According to DFT-PBE, CoHfNiSi2 in Cccm has a near-Fermi-level density of states (DOS, window half-width ≈ 0.4 eV) of 0.585 states/eV per atom.
According to r²SCAN+rVV10, Ag3CoCu2Sn6 in P-3m1 (uniaxial strain ∥ [11-20]: +2%) has a near-Fermi-level density of states (DOS, window half-width ≈ 0.4 eV) of 0.426 states/eV per atom.
According to PBE+D3(BJ), NbSSe in P3m1 (remark: doubtful) has a near-Fermi-level density of states (DOS, window half-width ≈ 0.4 eV) of 0.709 states/eV per atom.
According to GFN1-xTB (tight binding), C7Mo2Si5 in R3m ((0001) plane strained biaxially by +3%) has a near-Fermi-level density of states (DOS, window half-width ≈ 0.4 eV) of 0.286 states/eV per atom.
According to LAK, Ti6CN5 in P2/m (-1.5% uniaxial strain along [010]) has a near-Fermi-level density of states (DOS, window half-width ≈ 0.4 eV) of 0.373 states/eV per atom.
At the DFT-PBEsol level, Bi2Fe2Rb in I4/mmm (without spin polarization) shows a near-Fermi-level density of states (DOS, window half-width ≈ 0.4 eV) of 1.310 states/eV per atom and a ΔE relative to the FM-initialized calculation of 440.3 meV per Fe atom.
According to WC, Sn6SiC5 in Cm has a near-Fermi-level density of states (DOS, window half-width ≈ 0.4 eV) of 0.251 states/eV per atom.
At the revTPSS level, Ge3Ni4Pt4Sn5 in Pm shows a near-Fermi-level density of states (DOS, window half-width ≈ 0.4 eV) of 0.434 states/eV per atom.
At the r²SCAN+rVV10 level, ZrTi3Si8 in C222 shows a near-Fermi-level density of states (DOS, window half-width ≈ 0.4 eV) of 0.317 states/eV per atom.
At the DFT (r2SCAN) level, CdO2Sn in P4mm (at the lattice parameters of SnZnO2) shows a near-Fermi-level density of states (DOS, window half-width ≈ 0.4 eV) of 0.294 states/eV per atom.
At the RPBE level, MnFe2CoNi8 in Pmm2 shows a near-Fermi-level density of states (DOS, window half-width ≈ 0.4 eV) of 0.790 states/eV per atom, a spin polarisation near the Fermi level of -41.59 % and a maximum local spin moment of 3.381 μB.
According to DFT-PBE, Al7Au3Lu in R-3c (uniaxial strain ∥ [11-20]: +1%) has a near-Fermi-level density of states (DOS, window half-width ≈ 0.4 eV) of 0.199 states/eV per atom, a total energy per atom referenced to zero strain of 0.695 meV atom⁻¹ and an axial stress under uniaxial loading (tensile positive) of 1.227 GPa.
At the DFT-PBE level, Al2FeLa3O9 in P-3m1 ([1-100], [11-20] shear strain component = +3.6%) (remark: doubtful) shows a near-Fermi-level density of states (DOS, window half-width ≈ 0.4 eV) of 0.340 states/eV per atom and a spin polarisation near the Fermi level of -34.00 %.
According to DFT (LDA), Ge3Pt7Si5Ti in Pm has a near-Fermi-level density of states (DOS, window half-width ≈ 0.4 eV) of 0.404 states/eV per atom.
At the DFT (LDA) level, IrNiSi2Ti2 in Pmn21 ((100) plane strained biaxially by +1.5%) shows a near-Fermi-level density of states (DOS, window half-width ≈ 0.4 eV) of 0.664 states/eV per atom.
At the DFT-PBE level, AlSn3V12 in Pmmm ((100) plane strained biaxially by +2.25%) shows a near-Fermi-level density of states (DOS, window half-width ≈ 0.4 eV) of 1.247 states/eV per atom, a total energy per atom referenced to zero strain of 7.618 meV atom⁻¹ and an average in-plane normal stress (+ tensile, − compressive) of 4.446 GPa.
According to r²SCAN+rVV10, Ti3N2P2 in P21/m has a near-Fermi-level density of states (DOS, window half-width ≈ 0.4 eV) of 0.172 states/eV per atom.
According to DFT-PBE, B27-titanium monoboride has a near-Fermi-level density of states (DOS, window half-width ≈ 0.4 eV) of 0.535 states/eV per atom.
According to DFT-PBE, NiSeSn in P213 ((111) plane strained biaxially by -2%) has a near-Fermi-level density of states (DOS, window half-width ≈ 0.4 eV) of 0.352 states/eV per atom, a total energy per atom referenced to zero strain of 7.697 meV atom⁻¹ and an average in-plane normal stress (+ tensile, − compressive) of -3.308 GPa.
At the DFT-PBE level, Co3InN in Pm-3m (ferromagnetic) shows a near-Fermi-level density of states (DOS, window half-width ≈ 0.4 eV) of 0.734 states/eV per atom, a spin polarisation near the Fermi level of -38.16 % and a maximum local spin moment of 0.888 μB.
According to vdW-DF-cx, N3Ti2Zr in P-3m1 (ordered P3m1 structure with 17% unlike-atom pairs) has a near-Fermi-level density of states (DOS, window half-width ≈ 0.4 eV) of 0.376 states/eV per atom and an energy measured from that of the P-3m1 ordering with an unlike-pair fraction of 33% of 1.347 meV atom⁻¹.
According to DFT-PBEsol, AlInSb2 in P3m1 has a near-Fermi-level density of states (DOS, window half-width ≈ 0.4 eV) of 0.407 states/eV per atom.
According to vdW-DF-C09, Re2S7SeSn2 in P3m1 ((0001) plane strained biaxially by +1%) has a near-Fermi-level density of states (DOS, window half-width ≈ 0.4 eV) of 0.333 states/eV per atom.
According to DFT-PBE, Hf2MgNb in Pmm2 (at the lattice parameters of MgHf2Zr) has a near-Fermi-level density of states (DOS, window half-width ≈ 0.4 eV) of 1.080 states/eV per atom.